Simulation summary

HSE06+D3(BJ) run on BaO4 (P2/m) (remark: doubtful) finished: computed bandgap energy = 1.51 eV
HSE06 run on ordered Sr1.5Ca0.5Zn (P4/mmm, no. 123) finished: computed bandgap energy = 0.00 eV
optPBE-vdW run on Bi2STeBr2 (P3m1, no. 156), same cell size and shape as Bi2STeCl2 finished: computed bandgap energy = 1.03 eV
rev-vdW-DF2 run on HfZr3Se6Te2 (P3m1, no. 156), under biaxial strain of -0.75% in the (0001) plane finished: computed bandgap energy = 0.00 eV